DFT results

Ru(0001) (clean surface), C atom (bonded to 3 H and C; one of 6 alike) of intact adsorbed 2,2,6,6-tetramethyl-3,5-heptanedione (enol), coverage 0.63 per nm²; r2SCAN on r2SCAN+rVV10 geometries; ground-state q_Bader(C): -0.05 e; Bader charge of C with the core hole (hole charge included): -1.11 e; Bader electrons gained by the adsorbate upon core-hole creation (overestimates the charge transfer): 0.51; highest minus lowest initial-state C 1s core-level shift (CLS) among like atoms: 0.60 eV
hydroxylated wurtzite ZnO(0001) with a bridging OH density of 5.6 × 10¹⁴ cm⁻², C atom (bonded to O, and to O and Zn of the surface) of intact adsorbed CO, coverage 0.92 per nm²; r2SCAN on r2SCAN+rVV10 geometries (remark: the slab has an unscreened polarization field; a bond of the surface opens); ground-state q_Bader(C): 1.29 e; Bader charge of C with the core hole (hole charge included): 0.45 e; Bader electrons gained by the adsorbate upon core-hole creation (overestimates the charge transfer): 1.18
amorphous Al2O3 surface at a coverage of 7.2 F atoms per nm², C atom (bonded to 2 H, C and Ga; one of 2 alike) of intact adsorbed GaEt3, coverage 0.90 per nm²; r2SCAN on r2SCAN+rVV10 geometries (remark: one small patch, and a learned potential made the glass; the surface is metastable, as it has a lower form; a bond of the surface opens); ground-state q_Bader(C): -0.43 e; Bader charge of C with the core hole (hole charge included): -1.19 e; Bader electrons gained by the adsorbate upon core-hole creation (overestimates the charge transfer): 0.11; highest minus lowest initial-state C 1s core-level shift (CLS) among like atoms: 0.30 eV
Si3N4(0001) (β phase, NH2: 6.0 nm⁻², NH: 6.0 nm⁻²), C atom (in a molecule with no bond to the surface; bonded to H, 2 C and Ru; one of 8 alike) of intact adsorbed Ru(EtCp)2, coverage 0.67 per nm²; r2SCAN on r2SCAN+rVV10 geometries; ground-state q_Bader(C): -0.10 e; Bader charge of C with the core hole (hole charge included): -1.22 e; Bader electrons gained by the adsorbate upon core-hole creation (overestimates the charge transfer): 0.05; highest minus lowest initial-state C 1s core-level shift (CLS) among like atoms: 0.17 eV